Relaxed structures from a DFT study of Zn on Ga's site at the Ga core of the 90° Shockley partial in GaSb (F-43m)

They can include metastable forms and reference structures, such as a clean host or a free molecule. Learned potentials proposed many of the starting structures, and made any amorphous part.

The defect in the dipole's cell (Ga287Sb288Zn, charge +1), relaxed in r2SCAN:
576
Lattice="21.2393 -21.3152 0.0118 23.7565 21.3152 -0.032 0 0 17.3492" pbc="T T T"
Ga 19.487 -13.75 0.006
Sb 11.881 -11.104 0.016
Sb 19.445 -11.088 0.008
Sb 26.92 -11.072 -0.001
Ga 21.954 -10.207 0.005
Sb 29.426 -7.561 -0.002
Sb 21.983 -7.546 0.011
Ga 9.307 -6.651 0.015
Ga 24.489 -6.654 0.006
Ga 31.916 -6.697 0.02
Ga 16.979 -6.647 0.002
Sb 9.219 -3.988 0.014
Sb 17.098 -3.984 -0.002
Sb 24.606 -3.994 0.008
Sb 31.963 -4.048 0.018
Ga 4.158 -3.103 0.003
Ga 19.651 -3.106 0.006
Ga 27.117 -3.096 -0.002
Sb 19.995 -0.458 0.006
Sb 3.829 -0.441 0.031
Sb 22.853 3.105 0.005
Sb 38.355 3.063 -0.001
Sb 15.538 3.248 0.033
Ga 25.379 4.011 0.001
Ga 40.852 4.018 -0.019
Ga 18.015 4.068 0.023
Sb 33.098 6.599 0.021
Sb 18.076 6.699 0.018
Sb 25.5 6.667 0.001
Ga 28.022 7.545 0.002
Ga 35.629 7.516 -0.01
Ga 13.142 7.581 -0.003
Ga 20.56 7.573 0.006
Sb 13.129 10.203 -0.007
Sb 20.58 10.218 0.006
Sb 28.062 10.208 -0.004
Ga 15.615 11.059 0.034
Ga 23.066 11.113 -0.006
Ga 30.58 11.088 0.008
Sb 23.028 13.768 -0.012
Sb 30.554 13.758 -0.01
Ga 18.057 14.58 -0.014
Ga 25.52 14.659 -0.018
Sb 25.417 17.316 -0.029
Ga 20.405 18.185 -0.023
Ga 8.6 0.495 0.061
Ga 33.074 3.906 0.068
Sb 15.585 13.693 0.071
Ga 34.464 -3.259 0.188
Ga 14.953 0.692 0.382
Sb 34.983 -0.681 0.692
Ga 12.706 0.679 1.47
Sb 37.623 -0.654 1.911
Sb 13.248 -3.887 2.034
Sb 28.189 -14.61 2.15
Ga 13.178 -6.574 2.107
Sb 31.097 -0.497 2.125
Ga 26.272 0.461 2.097
Ga 42.528 0.474 2.117
Sb 11.894 3.167 2.078
Ga 7.028 4.069 2.122
Ga 9.411 7.613 2.116
Sb 21.657 17.292 2.143
Ga 24.126 18.198 2.134
Sb 23.797 20.858 2.118
Sb 18.397 -18.191 2.167
Ga 20.888 -17.293 2.166
Sb 20.756 -14.641 2.169
Ga 15.659 -13.797 2.175
Ga 23.249 -13.757 2.163
Sb 15.652 -11.109 2.17
Sb 23.202 -11.101 2.168
Sb 30.625 -11.08 2.154
Ga 33.126 -10.274 2.169
Ga 10.624 -10.179 2.191
Ga 18.175 -10.208 2.179
Ga 25.689 -10.199 2.171
Sb 33.113 -7.651 2.171
Sb 10.638 -7.482 2.179
Sb 18.209 -7.534 2.189
Sb 25.712 -7.547 2.173
Ga 20.738 -6.658 2.181
Ga 28.206 -6.67 2.165
Sb 5.46 -3.97 2.183
Sb 20.859 -3.994 2.19
Sb 28.298 -4.015 2.167
Ga 38.003 -3.268 2.165
Ga 30.793 -3.154 2.19
Ga 23.387 -3.092 2.173
Ga 7.969 -3.029 2.214
Ga 15.871 -3.049 2.156
Sb 23.718 -0.443 2.156
Ga 5.089 0.459 2.213
Ga 18.916 0.451 2.219
Sb 4.601 3.101 2.155
Sb 19.161 3.106 2.19
Sb 26.635 3.106 2.156
Ga 36.938 3.856 2.162
Ga 21.655 4.007 2.18
Ga 29.206 3.965 2.162
Ga 14.302 4.168 2.16
Sb 29.295 6.639 2.162
Sb 36.887 6.564 2.151
Sb 21.769 6.661 2.174
Sb 14.362 6.774 2.186
Ga 31.841 7.498 2.203
Ga 16.857 7.574 2.186
Ga 24.266 7.565 2.17
Sb 16.86 10.203 2.196
Sb 24.307 10.224 2.166
Sb 31.868 10.192 2.175
Ga 19.336 11.095 2.174
Ga 26.812 11.116 2.163
Sb 19.294 13.74 2.17
Sb 26.789 13.779 2.155
Ga 21.768 14.64 2.157
Ga 29.298 14.679 2.16
Ga 35.588 -6.808 2.28
Sb 16.427 -0.433 2.264
Sb 34.289 3.007 2.29
Sb 35.559 -4.179 2.377
Sb 7.686 -0.358 2.375
Ga 33.545 0.444 2.61
Sb 12.711 -0.399 3.943
Ga 12.077 -2.993 4.241
Sb 41.23 -0.463 4.22
Ga 29.863 0.447 4.245
Ga 38.656 0.453 4.189
Sb 22.131 -18.202 4.337
Ga 24.604 -17.301 4.337
Sb 24.481 -14.653 4.336
Sb 16.973 -14.65 4.338
Ga 19.485 -13.759 4.336
Ga 26.955 -13.758 4.333
Sb 19.447 -11.098 4.341
Sb 26.904 -11.114 4.336
Ga 14.396 -10.17 4.333
Ga 21.955 -10.214 4.338
Ga 29.382 -10.24 4.327
Sb 21.985 -7.554 4.343
Sb 29.377 -7.611 4.335
Sb 14.414 -7.477 4.314
Ga 31.878 -6.843 4.338
Ga 24.487 -6.653 4.34
Ga 9.387 -6.512 4.349
Sb 31.878 -4.229 4.334
Sb 24.601 -3.997 4.339
Sb 9.412 -3.798 4.346
Ga 4.112 -3.118 4.335
Ga 27.107 -3.107 4.333
Sb 3.753 -0.459 4.307
Sb 27.372 -0.453 4.31
Ga 1.245 0.46 4.3
Sb 15.449 3.105 4.295
Sb 22.873 3.106 4.344
Sb 38.325 3.096 4.313
Sb 8.209 3.239 4.316
Ga 17.934 3.992 4.348
Ga 25.398 4.007 4.33
Ga 40.85 4.006 4.297
Ga 10.668 4.134 4.253
Sb 25.517 6.671 4.331
Sb 10.658 6.757 4.263
Ga 20.53 7.537 4.34
Ga 35.631 7.497 4.332
Ga 13.131 7.615 4.349
Ga 28.04 7.559 4.327
Sb 13.121 10.234 4.348
Sb 20.563 10.188 4.336
Sb 28.089 10.232 4.325
Ga 23.048 11.094 4.334
Ga 30.612 11.136 4.332
Sb 23.011 13.749 4.327
Sb 30.62 13.826 4.321
Ga 18.055 14.6 4.347
Ga 25.501 14.64 4.319
Sb 25.385 17.296 4.306
Ga 20.41 18.201 4.305
Sb 11.885 -11.119 4.35
Ga 16.958 -6.613 4.359
Sb 39.218 -4.069 4.358
Sb 17.049 -3.939 4.378
Ga 19.622 -3.087 4.36
Sb 19.992 -0.441 4.44
Ga 15.189 0.433 4.423
Ga 22.541 0.456 4.37
Sb 30.432 3.061 4.359
Sb 18.042 6.644 4.351
Sb 33.093 6.587 4.404
Ga 15.622 11.04 4.372
Sb 15.604 13.665 4.41
Ga 34.288 -3.285 4.543
Ga 33.057 3.893 4.466
Ga 8.806 0.673 4.634
Sb 33.798 -0.693 5.068
Ga 11.068 0.66 5.694
Sb 31.146 -0.669 6.264
Sb 37.672 -0.502 6.426
Ga 42.479 0.456 6.398
Sb 11.823 3.144 6.382
Ga 9.42 7.592 6.446
Sb 23.779 20.863 6.424
Sb 18.364 -18.204 6.504
Ga 20.862 -17.305 6.506
Sb 20.74 -14.649 6.51
Sb 28.185 -14.606 6.514
Ga 23.235 -13.766 6.508
Ga 15.708 -13.744 6.509
Sb 15.675 -11.073 6.5
Sb 23.189 -11.11 6.512
Sb 30.629 -11.091 6.491
Ga 10.624 -10.184 6.516
Ga 18.197 -10.197 6.51
Ga 25.676 -10.213 6.502
Ga 33.116 -10.242 6.527
Sb 25.693 -7.565 6.51
Sb 33.108 -7.618 6.534
Sb 10.635 -7.488 6.511
Sb 18.227 -7.533 6.512
Ga 20.752 -6.657 6.514
Ga 28.187 -6.708 6.509
Ga 13.166 -6.563 6.5
Sb 28.249 -4.065 6.51
Sb 5.422 -4.012 6.492
Sb 20.872 -3.998 6.517
Sb 13.215 -3.87 6.497
Ga 30.739 -3.269 6.483
Ga 37.964 -3.167 6.507
Ga 7.913 -3.056 6.481
Ga 23.399 -3.098 6.513
Sb 23.737 -0.45 6.535
Sb 7.323 -0.438 6.51
Ga 4.844 0.453 6.512
Ga 26.249 0.477 6.504
Sb 4.593 3.115 6.495
Sb 19.132 3.093 6.519
Sb 26.615 3.119 6.511
Ga 14.307 4.012 6.473
Ga 21.642 3.991 6.508
Ga 29.167 4.002 6.499
Ga 37.046 3.985 6.522
Ga 7.034 4.076 6.509
Sb 21.759 6.65 6.508
Sb 14.333 6.66 6.492
Sb 29.28 6.665 6.505
Sb 36.955 6.652 6.498
Ga 16.82 7.531 6.517
Ga 24.262 7.546 6.5
Ga 31.818 7.537 6.539
Sb 16.843 10.171 6.537
Sb 24.3 10.205 6.499
Sb 31.86 10.216 6.51
Ga 19.326 11.06 6.505
Ga 26.806 11.092 6.494
Sb 19.297 13.704 6.499
Sb 26.772 13.753 6.485
Ga 21.76 14.641 6.492
Ga 29.277 14.644 6.481
Sb 21.651 17.298 6.48
Ga 24.12 18.202 6.473
Ga 35.596 -6.797 6.583
Sb 35.568 -4.168 6.648
Ga 15.808 -3.013 6.569
Ga 18.686 0.454 6.602
Sb 34.524 3.061 6.634
Sb 16.088 -0.355 6.765
Ga 35.243 0.49 6.942
Sb 11.034 -0.417 8.192
Ga 38.908 0.435 8.548
Ga 30.132 0.451 8.547
Ga 10.666 4.109 8.544
Ga 11.698 -3.009 8.557
Sb 27.545 -0.456 8.603
Sb 41.393 -0.466 8.616
Ga 8.555 0.439 8.641
Sb 8.259 3.114 8.645
Sb 30.472 3.091 8.638
Sb 10.645 6.73 8.61
Sb 25.394 17.301 8.642
Sb 22.124 -18.206 8.674
Ga 24.602 -17.307 8.677
Sb 24.488 -14.652 8.675
Sb 16.977 -14.639 8.682
Ga 19.487 -13.75 8.685
Ga 26.95 -13.709 8.668
Sb 11.882 -11.105 8.69
Sb 19.445 -11.088 8.685
Sb 26.918 -11.07 8.673
Ga 14.403 -10.192 8.673
Ga 21.954 -10.207 8.683
Ga 29.412 -10.209 8.664
Sb 29.427 -7.563 8.677
Sb 14.438 -7.51 8.652
Sb 21.983 -7.546 8.688
Ga 24.489 -6.654 8.682
Ga 31.916 -6.697 8.695
Ga 9.3 -6.645 8.673
Ga 16.978 -6.646 8.686
Sb 39.208 -4.099 8.652
Sb 9.207 -3.984 8.658
Sb 17.092 -3.983 8.69
Sb 24.606 -3.993 8.685
Sb 31.965 -4.048 8.693
Ga 4.13 -3.121 8.67
Ga 19.644 -3.107 8.691
Ga 27.117 -3.096 8.675
Sb 3.709 -0.469 8.693
Sb 19.981 -0.458 8.715
Ga 1.189 0.448 8.666
Ga 22.503 0.458 8.682
Sb 22.849 3.102 8.684
Sb 38.355 3.061 8.676
Sb 15.521 3.235 8.684
Ga 33.075 3.906 8.743
Ga 25.376 4.009 8.678
Ga 40.851 4.016 8.659
Ga 18.001 4.056 8.685
Sb 33.099 6.599 8.695
Sb 18.066 6.689 8.686
Sb 25.497 6.664 8.676
Ga 28.02 7.542 8.676
Ga 35.63 7.515 8.664
Ga 13.131 7.566 8.651
Ga 20.551 7.564 8.676
Sb 13.125 10.191 8.661
Sb 20.572 10.21 8.679
Sb 28.06 10.204 8.67
Ga 15.61 11.052 8.704
Ga 23.058 11.104 8.667
Ga 30.578 11.085 8.68
Sb 15.583 13.687 8.744
Sb 23.016 13.758 8.661
Sb 30.549 13.753 8.659
Ga 18.055 14.577 8.66
Ga 25.506 14.645 8.654
Ga 20.404 18.184 8.653
Ga 34.466 -3.259 8.863
Ga 14.956 0.674 9.029
Sb 34.988 -0.68 9.367
Ga 12.63 0.731 9.945
Sb 37.627 -0.656 10.588
Sb 13.196 -3.841 10.704
Sb 11.902 3.2 10.673
Sb 18.394 -18.194 10.847
Ga 20.885 -17.296 10.848
Sb 20.757 -14.643 10.847
Sb 28.184 -14.611 10.817
Ga 23.249 -13.758 10.845
Sb 15.652 -11.109 10.846
Sb 23.202 -11.102 10.846
Sb 30.631 -11.103 10.829
Ga 33.126 -10.28 10.838
Ga 25.689 -10.2 10.847
Sb 33.113 -7.656 10.843
Sb 10.629 -7.479 10.842
Sb 25.713 -7.549 10.848
Ga 28.207 -6.672 10.842
Ga 13.16 -6.542 10.782
Sb 5.421 -4.012 10.85
Sb 28.301 -4.016 10.842
Ga 38.004 -3.27 10.841
Ga 7.922 -3.092 10.847
Ga 15.831 -3.053 10.838
Sb 31.102 -0.498 10.798
Sb 23.72 -0.445 10.839
Ga 4.994 0.429 10.826
Ga 26.273 0.461 10.775
Ga 42.521 0.47 10.808
Sb 4.612 3.091 10.824
Sb 26.634 3.105 10.833
Ga 36.938 3.856 10.838
Ga 29.207 3.965 10.837
Ga 7.044 4.07 10.793
Ga 14.312 4.18 10.811
Sb 29.294 6.638 10.837
Sb 36.887 6.564 10.827
Sb 21.758 6.653 10.847
Sb 14.36 6.782 10.848
Ga 9.417 7.583 10.783
Ga 24.257 7.555 10.844
Sb 24.296 10.212 10.84
Sb 31.866 10.192 10.847
Ga 19.335 11.094 10.848
Ga 26.8 11.099 10.836
Sb 19.292 13.738 10.844
Sb 26.77 13.757 10.828
Ga 21.765 14.638 10.833
Ga 29.275 14.647 10.829
Sb 21.654 17.29 10.82
Ga 24.122 18.194 10.813
Sb 23.787 20.854 10.821
Ga 15.659 -13.798 10.851
Ga 10.622 -10.176 10.861
Ga 18.176 -10.21 10.857
Sb 18.209 -7.535 10.868
Ga 20.738 -6.659 10.859
Sb 20.86 -3.996 10.869
Ga 30.795 -3.154 10.864
Ga 23.387 -3.094 10.851
Sb 7.535 -0.456 10.86
Ga 18.854 0.453 10.916
Sb 19.139 3.103 10.862
Ga 21.641 3.999 10.856
Ga 31.84 7.497 10.877
Ga 16.857 7.575 10.856
Sb 16.859 10.203 10.867
Ga 35.588 -6.811 10.953
Sb 16.34 -0.43 10.974
Sb 34.29 3.008 10.965
Sb 35.56 -4.181 11.051
Ga 33.549 0.444 11.284
Sb 12.439 -0.348 12.563
Ga 11.996 -2.988 12.926
Sb 41.231 -0.464 12.911
Ga 29.869 0.448 12.918
Ga 38.656 0.452 12.871
Ga 10.718 4.084 12.877
Sb 10.667 6.721 12.94
Sb 22.141 -18.207 13.013
Ga 24.62 -17.316 13.008
Sb 16.974 -14.653 13.013
Sb 24.488 -14.664 13.011
Ga 19.485 -13.763 13.013
Ga 26.959 -13.759 13.004
Sb 11.881 -11.115 13.023
Sb 19.448 -11.102 13.016
Sb 26.906 -11.116 13.01
Ga 29.389 -10.251 12.999
Ga 14.391 -10.165 13.003
Ga 21.956 -10.217 13.014
Sb 21.988 -7.558 13.018
Sb 29.381 -7.619 13.009
Sb 14.407 -7.468 12.98
Ga 31.88 -6.847 13.011
Ga 24.489 -6.656 13.014
Ga 16.953 -6.611 13.035
Ga 9.371 -6.535 13.015
Sb 31.879 -4.231 13.008
Sb 39.218 -4.069 13.035
Sb 24.606 -4.001 13.012
Sb 17.037 -3.937 13.05
Sb 9.365 -3.831 13.002
Ga 4.117 -3.124 13.012
Ga 19.613 -3.087 13.033
Ga 27.11 -3.107 13.007
Sb 3.784 -0.463 13.004
Sb 27.38 -0.454 12.983
Ga 1.269 0.456 12.995
Ga 22.526 0.455 13.044
Zn 8.234 0.688 13.041
Sb 15.419 3.118 12.968
Sb 22.864 3.104 13.018
Sb 30.434 3.062 13.033
Sb 38.324 3.095 12.99
Sb 8.256 3.245 12.975
Ga 17.923 3.987 13.025
Ga 25.392 4.005 13.004
Ga 40.848 4.003 12.975
Sb 18.034 6.643 13.025
Sb 25.512 6.667 13.005
Ga 20.525 7.533 13.014
Ga 35.63 7.5 13.006
Ga 13.132 7.614 13.015
Ga 28.036 7.554 13.001
Sb 13.119 10.233 13.02
Sb 20.56 10.186 13.011
Sb 28.082 10.225 12.999
Ga 15.622 11.038 13.045
Ga 23.046 11.091 13.009
Ga 30.605 11.125 13.007
Sb 23.01 13.748 13.002
Sb 30.606 13.811 12.992
Ga 18.055 14.599 13.022
Ga 25.5 14.637 12.995
Sb 25.387 17.293 12.984
Ga 20.412 18.2 12.984
Sb 19.969 -0.44 13.117
Ga 15.027 0.457 13.098
Ga 33.057 3.894 13.14
Sb 33.092 6.589 13.078
Sb 15.603 13.664 13.084
Ga 34.289 -3.287 13.217
Sb 33.799 -0.694 13.741
Sb 31.148 -0.67 14.938
Ga 11.733 0.709 14.851
Sb 37.665 -0.504 15.102
Ga 42.497 0.458 15.083
Sb 11.874 3.297 15.114
Ga 9.432 7.578 15.123
Sb 23.807 20.867 15.119
Sb 18.369 -18.203 15.179
Ga 20.868 -17.308 15.179
Sb 20.744 -14.652 15.185
Sb 28.193 -14.6 15.188
Ga 23.241 -13.771 15.181
Ga 15.706 -13.745 15.18
Sb 15.675 -11.074 15.167
Sb 23.191 -11.114 15.185
Sb 30.636 -11.101 15.164
Ga 10.621 -10.183 15.192
Ga 18.196 -10.199 15.182
Ga 25.678 -10.217 15.177
Ga 33.12 -10.243 15.202
Sb 25.695 -7.568 15.184
Sb 33.109 -7.619 15.209
Sb 10.626 -7.487 15.186
Sb 18.229 -7.536 15.182
Ga 20.753 -6.659 15.185
Ga 28.188 -6.709 15.179
Ga 13.159 -6.569 15.168
Sb 28.25 -4.066 15.182
Sb 5.433 -4.011 15.173
Sb 20.874 -4.001 15.183
Sb 13.206 -3.872 15.15
Ga 30.74 -3.27 15.156
Ga 37.963 -3.167 15.182
Ga 7.938 -3.094 15.173
Ga 23.401 -3.1 15.183
Ga 15.797 -3.003 15.237
Sb 7.521 -0.455 15.227
Sb 23.745 -0.452 15.197
Ga 4.99 0.434 15.175
Ga 26.254 0.478 15.172
Sb 4.63 3.097 15.16
Sb 19.122 3.095 15.197
Sb 26.615 3.12 15.182
Ga 21.636 3.991 15.181
Ga 29.167 4.003 15.172
Ga 37.043 3.987 15.197
Ga 7.06 4.085 15.161
Ga 14.388 4.087 15.172
Sb 14.353 6.717 15.175
Sb 21.757 6.651 15.182
Sb 29.279 6.665 15.18
Sb 36.953 6.654 15.172
Ga 24.261 7.547 15.174
Ga 31.817 7.536 15.214
Ga 16.845 7.556 15.197
Sb 16.853 10.19 15.214
Sb 24.301 10.207 15.174
Sb 31.858 10.216 15.186
Ga 19.337 11.072 15.181
Ga 26.807 11.093 15.169
Sb 19.303 13.714 15.176
Sb 26.776 13.755 15.161
Ga 21.767 14.647 15.169
Ga 29.283 14.644 15.157
Sb 21.66 17.304 15.157
Ga 24.132 18.206 15.152
Ga 35.597 -6.799 15.258
Sb 35.567 -4.169 15.324
Ga 18.646 0.458 15.268
Sb 34.522 3.062 15.309
Sb 16.022 -0.336 15.425
Ga 35.239 0.49 15.617
Sb 11.088 -0.476 17.107
Ga 30.132 0.45 17.22
Ga 38.904 0.436 17.22
Sb 22.138 -18.206 17.344
Ga 24.617 -17.314 17.335
Sb 24.496 -14.656 17.346
Ga 26.955 -13.711 17.346
Ga 14.404 -10.2 17.341
Ga 29.412 -10.205 17.331
Sb 14.442 -7.521 17.315
Sb 39.209 -4.097 17.327
Ga 11.738 -3.096 17.258
Sb 27.545 -0.456 17.275
Sb 41.388 -0.466 17.287
Ga 1.269 0.453 17.342
Ga 22.513 0.46 17.337
Sb 30.472 3.09 17.312
Sb 8.276 3.151 17.322
Ga 10.689 4.134 17.323
Sb 10.654 6.752 17.305
Sb 16.977 -14.638 17.354
